Calculated properties

Formula	Space group	Method	Result
CsCl-type SmTl	-	r²SCAN	imaginary part of the interband dielectric function at 3 eV 9.5; imaginary part of the interband dielectric function at 5 eV 9.1
DyNiGa2	Cmcm	r²SCAN	imaginary part of the interband dielectric function at 0.5 eV 43; imaginary part of the interband dielectric function at 0.75 eV 28; imaginary part of the interband dielectric function at 1 eV 22; imaginary part of the interband dielectric function at 1.25 eV 24; imaginary part of the interband dielectric function at 1.5 eV 29; imaginary part of the interband dielectric function at 2 eV 20
CaMg2Pd9	P4/mmm	r²SCAN	imaginary part of the interband dielectric function at 3 eV 11; imaginary part of the interband dielectric function at 5 eV 5.3
platinum ditelluride (PtTe2)	Pnma	r²SCAN+rVV10	imaginary part of the interband dielectric function at 0.5 eV 64; imaginary part of the interband dielectric function at 0.75 eV 47; imaginary part of the interband dielectric function at 1 eV 33; imaginary part of the interband dielectric function at 1.25 eV 29; imaginary part of the interband dielectric function at 1.5 eV 32; imaginary part of the interband dielectric function at 2 eV 26
Ba2Pd5P4	Fmmm	r²SCAN	imaginary part of the interband dielectric function at 0.5 eV 51; imaginary part of the interband dielectric function at 0.75 eV 28; imaginary part of the interband dielectric function at 1 eV 26; imaginary part of the interband dielectric function at 1.25 eV 17; imaginary part of the interband dielectric function at 1.5 eV 14; imaginary part of the interband dielectric function at 2 eV 11
MgFePt6	P4/mmm	r²SCAN	imaginary part of the interband dielectric function at 3 eV 16; imaginary part of the interband dielectric function at 5 eV 5.1
YFe2Co2	I4/mmm	r²SCAN	imaginary part of the interband dielectric function at 3 eV 15; imaginary part of the interband dielectric function at 5 eV 5.7
YGa2	Imma	r²SCAN	imaginary part of the interband dielectric function at 3 eV 19; imaginary part of the interband dielectric function at 5 eV 7.2
HfAu9	C2/m	r²SCAN	imaginary part of the interband dielectric function at 3 eV 11; imaginary part of the interband dielectric function at 5 eV 7.0
Hf3SnCN	P-3m1	r²SCAN	imaginary part of the interband dielectric function at 0.5 eV 49; imaginary part of the interband dielectric function at 0.75 eV 50; imaginary part of the interband dielectric function at 1 eV 39; imaginary part of the interband dielectric function at 1.25 eV 31; imaginary part of the interband dielectric function at 1.5 eV 25; imaginary part of the interband dielectric function at 2 eV 24
Pd4Cu3Sn	P4/mmm	r²SCAN	imaginary part of the interband dielectric function at 3 eV 8.8; imaginary part of the interband dielectric function at 5 eV 5.6
HoRuSi	Pnma	r²SCAN	imaginary part of the interband dielectric function at 3 eV 15; imaginary part of the interband dielectric function at 5 eV 8.5
Ca2Zn2Sn	Immm	r²SCAN	imaginary part of the interband dielectric function at 0.5 eV 12; imaginary part of the interband dielectric function at 0.75 eV 13; imaginary part of the interband dielectric function at 1 eV 24; imaginary part of the interband dielectric function at 1.25 eV 35; imaginary part of the interband dielectric function at 1.5 eV 35; imaginary part of the interband dielectric function at 2 eV 19
Pd12Cu3Ga	P4/mmm	r²SCAN	imaginary part of the interband dielectric function at 0.5 eV 99; imaginary part of the interband dielectric function at 0.75 eV 49; imaginary part of the interband dielectric function at 1 eV 37; imaginary part of the interband dielectric function at 1.25 eV 28; imaginary part of the interband dielectric function at 1.5 eV 24; imaginary part of the interband dielectric function at 2 eV 17
ordered Nb2Ga0.5Al0.5	P4/mcc	r²SCAN	imaginary part of the interband dielectric function at 3 eV 15; imaginary part of the interband dielectric function at 5 eV 11
LaTc4Ge2	Cmmm	r²SCAN	imaginary part of the interband dielectric function at 3 eV 32; imaginary part of the interband dielectric function at 5 eV 13
V3Ag	Cmmm	r²SCAN	imaginary part of the interband dielectric function at 0.5 eV 91; imaginary part of the interband dielectric function at 0.75 eV 66; imaginary part of the interband dielectric function at 1 eV 49; imaginary part of the interband dielectric function at 1.25 eV 40; imaginary part of the interband dielectric function at 1.5 eV 34; imaginary part of the interband dielectric function at 2 eV 22
CaSc2In9	P4/mmm	r²SCAN	imaginary part of the interband dielectric function at 3 eV 12; imaginary part of the interband dielectric function at 5 eV 5.8
Cu3Au2Si	Cm	r²SCAN	imaginary part of the interband dielectric function at 3 eV 9.5; imaginary part of the interband dielectric function at 5 eV 6.4
BaPt2Zn	R-3m	r²SCAN	imaginary part of the interband dielectric function at 0.5 eV 25; imaginary part of the interband dielectric function at 0.75 eV 12; imaginary part of the interband dielectric function at 1 eV 9.6; imaginary part of the interband dielectric function at 1.25 eV 15; imaginary part of the interband dielectric function at 1.5 eV 14; imaginary part of the interband dielectric function at 2 eV 8.1
Hf4CuInC2	P-6m2	r²SCAN	imaginary part of the interband dielectric function at 3 eV 12; imaginary part of the interband dielectric function at 5 eV 9.4
SrYIn	P4/nmm	r²SCAN	imaginary part of the interband dielectric function at 3 eV 8.7; imaginary part of the interband dielectric function at 5 eV 3.4
Fe5Pt	P4/mmm	r²SCAN	imaginary part of the interband dielectric function at 0.5 eV 55; imaginary part of the interband dielectric function at 0.75 eV 38; imaginary part of the interband dielectric function at 1 eV 28; imaginary part of the interband dielectric function at 1.25 eV 26; imaginary part of the interband dielectric function at 1.5 eV 23; imaginary part of the interband dielectric function at 2 eV 22
Ag5Zn3	P4/mmm	r²SCAN	imaginary part of the interband dielectric function at 3 eV 7.2; imaginary part of the interband dielectric function at 5 eV 3.5
NiPt3	Pmm2	r²SCAN	imaginary part of the interband dielectric function at 0.5 eV 145; imaginary part of the interband dielectric function at 0.75 eV 85; imaginary part of the interband dielectric function at 1 eV 49; imaginary part of the interband dielectric function at 1.25 eV 36; imaginary part of the interband dielectric function at 1.5 eV 32; imaginary part of the interband dielectric function at 2 eV 20
AgZnAl2	P4mm	r²SCAN	imaginary part of the interband dielectric function at 0.5 eV 138; imaginary part of the interband dielectric function at 0.75 eV 57; imaginary part of the interband dielectric function at 1 eV 24; imaginary part of the interband dielectric function at 1.25 eV 15; imaginary part of the interband dielectric function at 1.5 eV 20; imaginary part of the interband dielectric function at 2 eV 28
Sc6AsSe2S3	C2/m	r²SCAN	imaginary part of the interband dielectric function at 3 eV 4.0; imaginary part of the interband dielectric function at 5 eV 6.5
Sr2Mg3Pd2	C2/m	r²SCAN	imaginary part of the interband dielectric function at 0.5 eV 68; imaginary part of the interband dielectric function at 0.75 eV 55; imaginary part of the interband dielectric function at 1 eV 35; imaginary part of the interband dielectric function at 1.25 eV 23; imaginary part of the interband dielectric function at 1.5 eV 15; imaginary part of the interband dielectric function at 2 eV 6.8
Ca2Ag3Zn5	P-4m2	r²SCAN	imaginary part of the interband dielectric function at 0.5 eV 133; imaginary part of the interband dielectric function at 0.75 eV 73; imaginary part of the interband dielectric function at 1 eV 39; imaginary part of the interband dielectric function at 1.25 eV 25; imaginary part of the interband dielectric function at 1.5 eV 17; imaginary part of the interband dielectric function at 2 eV 8.5
V6CoNi	Pm-3	r²SCAN	imaginary part of the interband dielectric function at 0.5 eV 116; imaginary part of the interband dielectric function at 0.75 eV 76; imaginary part of the interband dielectric function at 1 eV 67; imaginary part of the interband dielectric function at 1.25 eV 64; imaginary part of the interband dielectric function at 1.5 eV 59; imaginary part of the interband dielectric function at 2 eV 39
Sn4Bi2Sb	R-3m	r²SCAN+rVV10	imaginary part of the interband dielectric function at 3 eV 3.3; imaginary part of the interband dielectric function at 5 eV 2.1
SrScPt2Zn	I-4m2	r²SCAN	imaginary part of the interband dielectric function at 0.5 eV 45; imaginary part of the interband dielectric function at 0.75 eV 32; imaginary part of the interband dielectric function at 1 eV 24; imaginary part of the interband dielectric function at 1.25 eV 18; imaginary part of the interband dielectric function at 1.5 eV 18; imaginary part of the interband dielectric function at 2 eV 11